First-principles data

compound  space group  system  functional  remark  M_tot per cell [μB]  largest on-site spin moment [μB]
monoclinic MgVO2  No. 12  neutral vanadium monovacancy (v(V)), 32-atom host supercell  optPBE-vdW  doubtful: the moment doesn't fit the electron count, so bands are partly filled on this k-mesh  2.463  2.133
triclinic Rb4CuSi2O7  No. 2  neutral O monovacancy (V(O)) (site 4 of 4), 28-atom host supercell  r²SCAN+D4  -  2  0.619
monoclinic YInAl6N8  No. 6  neutral Al monovacancy (V(Al)) (site 2 of 6), 32-atom host supercell  DFT (PBEsol)  -  1.017  0.485
trigonal YScAlN3  No. 156  Zn substituting for Al (Zn(Al)) (site 1 of 2), 1 out of 8  r2SCAN meta-GGA  doubtful: the moment doesn't fit the electron count, so bands are partly filled on this k-mesh  0.811  0.083